{"formula": "NiO2", "sg": "P42/mnm", "xc": "r²SCAN", "maximum local magnetic moment [μ_B]": 0.29, "magnetisation μ0M [T]": 0.18, "magnitude of the spin polarization at the Fermi level [%]": 66, "lowest energy among non-FM spin configurations, referenced to FM [meV per magnetic atom]": 7}
{"formula": "ZnBe3Te4", "sg": "I-42m, tetragonal", "xc": "DD-r2SCANH with spin-orbit coupling", "calculated E_gap [eV]": 2.74}
{"formula": "lead tungstate", "sg": "I4_1/amd, tetragonal", "xc": "r²SCAN", "magnetization M [μB/atom]": 0.00}
{"formula": "PmCu2BS4", "sg": "P3_121, trigonal", "xc": "r²SCAN", "remark": "4f levels left out", "calculated E_gap [eV]": 1.29}
{"formula": "wurtzite BeO", "sg": "P63mc", "case": "temperature: 300", "measured": "thermal conductivity 250 W/(m K) (wurtzite, ceramic)", "xc": "Boltzmann equation in the hybrid HSE06", "HSE06-BTE ⟨κl⟩ at 300 K [W/(m K)]": 389.00, "phonon thermal conductivity κph in the direction where it is lowest, from the Boltzmann equation with HSE06 at 300 K [W/(m K)]": 382.53, "max-to-min anisotropy ratio of the phonon thermal conductivity at 300 K from HSE06 BTE calculations": 1.03, "phonon ⟨Γ/ω⟩ at 300 K (HSE06, BTE) [%]": 0.17, "HSE06 BTE fraction of phonon thermal conductivity arising from intermode tunneling at 300 K [%]": 0.02}
{"formula": "AsP4", "sg": "Cmc21", "xc": "HSEsol", "calculated E_gap [eV]": 1.98}
{"formula": "SrCu2As2", "sg": "C2/m, monoclinic", "case": "non-spin-polarized", "xc": "r²SCAN", "theoretical density [g cm⁻³]": 6.45, "atomization energy per atom [eV per atom]": 3.67, "Fermi-level density of states [per eV per atom]": 0.226}
{"formula": "vanadium pentoxide", "sg": "P4, tetragonal", "case": "(201) surface", "xc": "r2SCAN+rVV10", "specific surface energy [J m-2]": 0.58}
{"formula": "monoclinic zinc tungstate", "measured": "formation enthalpy -1273.8 kJ/mol (monoclinic, 298 K)", "xc": "r²SCAN", "formation energy [eV per atom]": -2.14}
{"formula": "Cs2NiTe2", "sg": "Pbam", "case": "temperature: 600, bands: hse06, doping: 21", "xc": "r2SCAN's bands fitted to HSE06's (with spin-orbit coupling)", "signed HSE06+SOC energy gap of the underlying bands (negative = overlap) [eV]": 1.70}
{"formula": "CaSnN2", "sg": "Pca2_1, orthorhombic", "xc": "r2SCAN+rVV10", "theoretical density [g cm⁻³]": 4.90, "energy above the convex hull of competing phases [meV/atom]": 91, "atomization energy per atom [eV per atom]": 4.43}
{"formula": "Pd2ZnAl", "sg": "Fm-3m, cubic", "case": "spin-orbit: if heavy", "xc": "phonons alone in r2SCAN, at 300 K", "phonon contribution to the electrical resistivity at 300 K [μΩ cm]": 7.20, "r2SCAN electron mean free path at 300 K, including any spin-orbit correction [nm]": 13.4}
{"formula": "Nb8SiO22", "sg": "C2, monoclinic", "xc": "r2SCANh", "remark": "without LO-TO splitting", "highest Γ-point phonon frequency [cm^-1]": 1065}
{"formula": "orthorhombic copper germanate", "xc": "r2SCAN+U+rVV10", "maximum local magnetic moment [μ_B]": 0.73, "magnetisation μ0M [T]": 0.00, "lowest energy among non-FM spin configurations, referenced to FM [meV per magnetic atom]": -14}
{"formula": "IrAlGe", "sg": "P4mm, tetragonal", "xc": "r²SCAN", "K0 [GPa]": 155}
{"formula": "ZnPt3O7", "sg": "Pnma, orthorhombic", "xc": "r2SCAN+U", "theoretical density [g cm⁻³]": 9.80, "energy above the convex hull of competing phases [meV/atom]": 44}
{"formula": "Ba2PdO3", "sg": "Immm, orthorhombic", "case": "gap: HSE06, wavelength: 193, period: 100, width: 30, height: 150", "xc": "r2SCAN with the gap of HSE06, with independent particles", "Re(ñ) of the film at 193 nm": 2.23, "imaginary part of the film's refractive index at 193 nm": 1.08}
{"formula": "LiSnB6", "sg": "Cmce, orthorhombic", "xc": "TASK", "calculated min. direct gap minus Eg (TASK mGGA) [eV]": 0.16}
{"formula": "KNi2In9", "sg": "P6/mmm, hexagonal", "case": "spin-orbit: if heavy", "xc": "r²SCAN", "r2SCAN square-wire resistivity ρ (w = 8 nm, T = 300 K, any SOC correction included) [μΩ cm]": 29.3}
{"formula": "Cu2AgSnP7", "sg": "P2_1/m, monoclinic", "case": "temperature: 600, bands: hse06, carriers: electrons, doping: 19", "xc": "r2SCAN's bands fitted to HSE06's (with spin-orbit coupling)", "Eg used (HSE06+SOC) [eV]": 1.19}
{"formula": "Sc2NiOs3", "sg": "R-3m, rhombohedral", "xc": "r²SCAN", "magnetization M [μB/atom]": 0.00}
{"formula": "RbB18N18(N3)", "sg": "Pm, monoclinic", "xc": "r2SCAN+rVV10", "theoretical density [g cm⁻³]": 2.31, "energy above the convex hull of competing phases [meV/atom]": 18, "atomization energy per atom [eV per atom]": 6.65}
{"formula": "Cu3VTeS3", "sg": "R3m", "case": "temperature: 300, grain: 50", "xc": "r2SCAN+rVV10", "c-axis phonon thermal conductivity κph at T = 300 K (Boltzmann transport equation, r²SCAN meta-GGA) [W/(m K)]": 9.46, "lattice thermal conductivity relative to bulk for a grain size of 50 nm at 300 K (dispersion-corrected r2SCAN) [%]": 32}
{"formula": "CsMnP", "sg": "P4/nmm, tetragonal", "xc": "r2SCAN+rVV10", "formation energy [eV per atom]": -0.68}
{"formula": "CuBeO2", "sg": "P4_2/mmc, tetragonal", "case": "temperature: 300", "xc": "Boltzmann equation in r2SCAN+U", "remark": "without scattering by spins", "average lattice thermal conductivity at 300 K (r2SCAN+U) [W/(m K)]": 70.9, "r2SCAN+U BTE phonon thermal conductivity κph in the direction of poorest heat conduction at 300 K [W/(m K)]": 44.70, "ratio of κph along the most conductive direction to that along the least conductive (300 K, Boltzmann equation, r²SCAN+U)": 1.88}
{"formula": "Ca6FeN5", "sg": "C2, monoclinic", "case": "(110) surface", "xc": "r²SCAN", "remark": "perhaps lowered by a distortion", "specific surface energy [J m-2]": 0.79}
{"formula": "magnesium germanium nitride", "sg": "I-42d, tetragonal", "case": "(110) surface", "xc": "r2SCAN+rVV10", "specific surface energy [J m-2]": 2.12}
{"formula": "HgTe7", "sg": "P3121", "xc": "r2SCAN+rVV10", "magnetization M [μB/atom]": 0.00}
{"formula": "ZnGa2SnP4", "sg": "I-4", "case": "temperature: 300, grain: 20", "xc": "r²SCAN", "c-axis phonon thermal conductivity κph at T = 300 K (Boltzmann transport equation, r²SCAN meta-GGA) [W/(m K)]": 46.84}
{"formula": "InAl2BiSb2", "sg": "P3m1, trigonal", "case": "(11-20) surface", "xc": "r2SCAN+rVV10", "specific surface energy [J m-2]": 0.61}
{"formula": "ordered Ge0.75Si0.25O2", "sg": "Cmmm, orthorhombic", "xc": "r2SCAN0", "calculated E_gap [eV]": 6.15}
{"formula": "Y3ON", "sg": "C2/m, monoclinic", "case": "spin-orbit: if heavy", "xc": "r2SCAN with the coupling to phonons", "Sommerfeld constant from r2SCAN with any spin-orbit coupling correction included [mJ/(mol K²)]": 6.79}